{"compound": "InN (indium nitride)", "system": "Ti interstitial defect, atoms exchanged with reservoirs of the pure elements", "method": "r²SCAN with HSE06 band edges", "remark": "an unsure finite-size correction; a lower state may be missing; not checked against measurements", "E_form (E_F at midgap) [eV]": -2.45, "energetically most favorable charge state, Fermi level halfway between VBM and CBM [e]": 4}
{"compound": "2H-tungsten diselenide", "system": "Au at the W position, atoms exchanged with reservoirs of the pure elements", "method": "r²SCAN+rVV10 with HSE06 band edges", "remark": "not checked against measurements", "E_form (E_F at midgap) [eV]": 5.43, "energetically most favorable charge state, Fermi level halfway between VBM and CBM [e]": 0.00}
{"compound": "cubic perovskite STO", "system": "F at the O position, atoms exchanged with reservoirs of the pure elements", "method": "DFT-HSE06", "remark": "not checked against measurements", "E_form (E_F at midgap) [eV]": -2.17, "energetically most favorable charge state, Fermi level halfway between VBM and CBM [e]": 1, "defect formation energy at the valence band maximum (q = +1) [eV]": -3.83}
{"compound": "alpha-silicon nitride", "system": "Mg at the Si position, 6c site, 4 nitrogen neighbours, average distance 1.73 Å, chemical potentials fixed at the pure-element values", "method": "DFT-HSE06", "remark": "not checked against measurements", "E_form (E_F at midgap) [eV]": 1.82, "energetically most favorable charge state, Fermi level halfway between VBM and CBM [e]": -2, "defect formation energy at the valence band maximum (q = -1) [eV]": 6.45, "defect formation energy at the valence band maximum (q = -2) [eV]": 7.95}
{"compound": "wurtzite cadmium selenide", "system": "Cr interstitial defect, atoms exchanged with reservoirs of the pure elements", "method": "DFT-HSE06", "remark": "a lower state may be missing; a hybrid suits this metal reservoir poorly; not checked against measurements", "E_form (E_F at midgap) [eV]": 0.43, "energetically most favorable charge state, Fermi level halfway between VBM and CBM [e]": 2, "defect formation energy at the valence band maximum (q = +2) [eV]": -1.16, "defect formation energy at the valence band maximum (q = +1) [eV]": -0.29}
{"compound": "alpha-quartz SiO2", "space_group": "P3221", "system": "Cu on Si's site, with the pure elements as reservoirs", "method": "r²SCAN with HSE06 band edges", "remark": "not checked against measurements", "E_form (E_F at midgap) [eV]": 9.33, "energetically most favorable charge state, Fermi level halfway between VBM and CBM [e]": -1}
{"compound": "monoclinic arsenic selenide", "space_group": "P21/c", "system": "C at the Se position, Wyckoff site 4e with 2 As neighbors at an average distance of 2.41 Å, chemical potentials set to those of the pure elements", "method": "DFT-HSE06", "remark": "a lower state may be missing; not checked against measurements", "E_form (E_F at midgap) [eV]": 2.93, "energetically most favorable charge state, Fermi level halfway between VBM and CBM [e]": 0.00, "defect formation energy at the valence band maximum (q = 0) [eV]": 2.93, "defect formation energy at the valence band maximum (q = -2) [eV]": 6.30}
{"compound": "HfZrO4", "space_group": "Cmmm", "system": "interstitial Zn, with the pure elements as reservoirs", "method": "DFT-HSE06", "remark": "a lower state may be missing; not checked against measurements", "E_form (E_F at midgap) [eV]": 0.56, "energetically most favorable charge state, Fermi level halfway between VBM and CBM [e]": 2, "defect formation energy at the valence band maximum (q = +2) [eV]": -4.76, "defect formation energy at the valence band maximum (q = +1) [eV]": 0.32, "defect formation energy at the valence band maximum (q = 0) [eV]": 5.45}
{"compound": "bixbyite In2O3", "space_group": "Ia-3", "system": "interstitial Pt, with the pure elements as reservoirs", "method": "DFT-HSE06", "remark": "a lower state may be missing; a hybrid suits this metal reservoir poorly; not checked against measurements", "E_form (E_F at midgap) [eV]": 2.60, "energetically most favorable charge state, Fermi level halfway between VBM and CBM [e]": 2, "defect formation energy at the valence band maximum (q = +4) [eV]": -2.54, "defect formation energy at the valence band maximum (q = +2) [eV]": -0.01}
{"compound": "polar orthorhombic hafnia", "space_group": "Pca21", "system": "Bi at the Hf position, atoms exchanged with reservoirs of the pure elements", "method": "r²SCAN with HSE06 band edges", "remark": "not checked against measurements", "E_form (E_F at midgap) [eV]": 8.00, "energetically most favorable charge state, Fermi level halfway between VBM and CBM [e]": -1}
{"compound": "beta-silicon carbide", "system": "Zn at the Si position, atoms exchanged with reservoirs of the pure elements", "method": "rev-vdW-DF2 with HSE06 band edges", "remark": "not checked against measurements", "E_form (E_F at midgap) [eV]": 4.47, "energetically most favorable charge state, Fermi level halfway between VBM and CBM [e]": -1}
{"compound": "orthorhombic germanium selenide", "system": "Na at the Ge position, atoms exchanged with reservoirs of the pure elements", "method": "r²SCAN+rVV10 with HSE06 band edges", "remark": "not checked against measurements", "E_form (E_F at midgap) [eV]": -1.77, "energetically most favorable charge state, Fermi level halfway between VBM and CBM [e]": -1}
{"compound": "Si2ON2", "space_group": "Cmc21", "system": "interstitial Cr, with the pure elements as reservoirs", "method": "rev-vdW-DF2 with HSE06 band edges", "remark": "a lower state may be missing; not checked against measurements", "E_form (E_F at midgap) [eV]": 3.12, "energetically most favorable charge state, Fermi level halfway between VBM and CBM [e]": 1}
{"compound": "anatase titanium dioxide", "system": "Ar interstitial defect, atoms exchanged with reservoirs of the pure elements", "method": "r²SCAN with HSE06 band edges", "remark": "a lower state may be missing; the guest may have taken a host atom's site; not checked against measurements", "E_form (E_F at midgap) [eV]": 5.36, "energetically most favorable charge state, Fermi level halfway between VBM and CBM [e]": 2}
{"compound": "alpha-GeTe", "space_group": "R3m", "system": "interstitial Mg, with the pure elements as reservoirs", "method": "DFT-HSE06", "remark": "a lower state may be missing; not checked against measurements", "E_form (E_F at midgap) [eV]": 0.57, "energetically most favorable charge state, Fermi level halfway between VBM and CBM [e]": 2, "defect formation energy at the valence band maximum (q = +2) [eV]": -0.16, "defect formation energy at the valence band maximum (q = 0) [eV]": 1.14}
{"compound": "zircon-type hafnium silicate", "system": "W interstitial defect, growth conditions chosen to minimise the dopant's formation energy, W chemical potential 0 eV referenced to the element", "method": "r²SCAN with HSE06 band edges", "remark": "a lower state may be missing; not checked against measurements", "E_form (E_F at midgap) [eV]": 7.45}
{"compound": "3R-molybdenum disulphide", "system": "Sn at the S position, at the 3a Wyckoff position, CN = 3 (Mo), d_avg = 2.40 Å, Δμ_i = 0 for all exchanged species, referenced to the pure elements", "method": "rev-vdW-DF2 with HSE06 band edges", "remark": "not converged with the cell's size; not checked against measurements", "E_form (E_F at midgap) [eV]": 2.81, "energetically most favorable charge state, Fermi level halfway between VBM and CBM [e]": -1}
{"compound": "InP (indium phosphide)", "system": "Sb at the In position, atoms exchanged with reservoirs of the pure elements", "method": "DFT-HSE06", "remark": "not checked against measurements", "E_form (E_F at midgap) [eV]": 1.91, "energetically most favorable charge state, Fermi level halfway between VBM and CBM [e]": 2, "defect formation energy at the valence band maximum (q = +2) [eV]": 0.50, "defect formation energy at the valence band maximum (q = +1) [eV]": 1.35, "defect formation energy at the valence band maximum (q = 0) [eV]": 2.54}
{"compound": "B4C", "space_group": "Cm", "system": "interstitial N, with the pure elements as reservoirs", "method": "r²SCAN with HSE06 band edges", "remark": "a lower state may be missing; not checked against measurements", "E_form (E_F at midgap) [eV]": 1.19, "energetically most favorable charge state, Fermi level halfway between VBM and CBM [e]": -1}
{"compound": "Zn2SnO4", "space_group": "P4122", "system": "Pb on Sn's site, with the pure elements as reservoirs", "method": "r²SCAN with HSE06 band edges", "remark": "not checked against measurements", "E_form (E_F at midgap) [eV]": 2.83, "energetically most favorable charge state, Fermi level halfway between VBM and CBM [e]": 0.00}
{"compound": "diamond-cubic Ge", "space_group": "Fd-3m", "system": "interstitial Mo, with the pure elements as reservoirs", "method": "r²SCAN with HSE06 band edges", "remark": "an unsure finite-size correction; a lower state may be missing; not checked against measurements", "E_form (E_F at midgap) [eV]": 3.91, "energetically most favorable charge state, Fermi level halfway between VBM and CBM [e]": 0.00}
{"compound": "hexagonal lanthana", "system": "F at the O position, Wyckoff 1a site with 6 La + 6 O neighbours, mean distance 2.94 Å, chemical potentials set to the elemental phases", "method": "rev-vdW-DF2 with HSE06 band edges", "remark": "a lower state may be missing; not checked against measurements", "E_form (E_F at midgap) [eV]": -1.20, "energetically most favorable charge state, Fermi level halfway between VBM and CBM [e]": 1}
{"compound": "diamond (carbon)", "system": "substitutional O impurity, atoms exchanged with reservoirs of the pure elements", "method": "r²SCAN with HSE06 band edges", "remark": "a lower state may be missing; not checked against measurements", "E_form (E_F at midgap) [eV]": 5.01, "energetically most favorable charge state, Fermi level halfway between VBM and CBM [e]": 0.00}
{"compound": "ZrO2", "space_group": "P42/nmc", "system": "Nb on Zr's site, with the pure elements as reservoirs", "method": "r²SCAN with HSE06 band edges", "remark": "not checked against measurements", "E_form (E_F at midgap) [eV]": 1.95, "energetically most favorable charge state, Fermi level halfway between VBM and CBM [e]": 1}
{"compound": "C-type scandia", "system": "Cu at the Sc position, at the 8a Wyckoff position, CN = 6 (O), d_avg = 2.12 Å, Δμ_i = 0 for all exchanged species, referenced to the pure elements", "method": "DFT-HSE06", "remark": "a hybrid suits this metal reservoir poorly; not checked against measurements", "E_form (E_F at midgap) [eV]": 8.11, "energetically most favorable charge state, Fermi level halfway between VBM and CBM [e]": -1, "defect formation energy at the valence band maximum (q = +2) [eV]": 8.58, "defect formation energy at the valence band maximum (q = +1) [eV]": 8.83, "defect formation energy at the valence band maximum (q = 0) [eV]": 9.19, "defect formation energy at the valence band maximum (q = -1) [eV]": 10.96}
{"compound": "2H-molybdenum diselenide", "space_group": "P63/mmc", "system": "Si interstitial defect, atoms exchanged with reservoirs of the pure elements", "method": "rev-vdW-DF2 with HSE06 band edges", "remark": "a lower state may be missing; not checked against measurements", "E_form (E_F at midgap) [eV]": 3.03, "energetically most favorable charge state, Fermi level halfway between VBM and CBM [e]": 2}
{"compound": "Ge4Se3S", "space_group": "P-1", "system": "Cl on S's site, an ordered alloy, with the pure elements as reservoirs", "method": "r²SCAN+rVV10 with HSE06 band edges", "remark": "not checked against measurements", "E_form (E_F at midgap) [eV]": 0.00, "energetically most favorable charge state, Fermi level halfway between VBM and CBM [e]": 1}
{"compound": "rhombohedral Pb2ZrTiO6 (PZT 50/50)", "space_group": "R3m", "system": "N at the O position, at the 9b position, nearest neighbors 1 Zr, 1 Ti and 1 Pb, mean distance 2.19 Å, under the growth conditions that minimize its formation energy, μ_N = -1.03 eV and μ_O = -2.49 eV referenced to the elements", "method": "r²SCAN with HSE06 band edges", "remark": "not checked against measurements", "E_form (E_F at midgap) [eV]": 2.78}
{"compound": "GeSi3", "space_group": "P-4m2", "system": "P on Si's site, an ordered alloy, on the 1c site with 4 Si neighbours at a mean 2.36 Å, with the pure elements as reservoirs", "method": "DFT-HSE06", "remark": "not checked against measurements", "E_form (E_F at midgap) [eV]": -0.03, "energetically most favorable charge state, Fermi level halfway between VBM and CBM [e]": 1, "defect formation energy at the valence band maximum (q = +1) [eV]": -0.49}
{"compound": "orthorhombic yttrium fluoride", "space_group": "Pnma", "system": "Sn at the Y position, atoms exchanged with reservoirs of the pure elements", "method": "rev-vdW-DF2 with HSE06 band edges", "remark": "not checked against measurements", "E_form (E_F at midgap) [eV]": 7.74, "energetically most favorable charge state, Fermi level halfway between VBM and CBM [e]": -1}
{"compound": "Si2CN4", "space_group": "Aea2", "system": "interstitial F, with the pure elements as reservoirs", "method": "DFT-HSE06", "remark": "a lower state may be missing; not checked against measurements", "E_form (E_F at midgap) [eV]": -2.06, "energetically most favorable charge state, Fermi level halfway between VBM and CBM [e]": -1, "defect formation energy at the valence band maximum (q = -1) [eV]": 0.85}
{"compound": "Aurivillius-phase strontium bismuth tantalate", "space_group": "Cmc21", "system": "In at the Sr position, atoms exchanged with reservoirs of the pure elements", "method": "r²SCAN with HSE06 band edges", "remark": "not checked against measurements", "E_form (E_F at midgap) [eV]": 4.21, "energetically most favorable charge state, Fermi level halfway between VBM and CBM [e]": 1}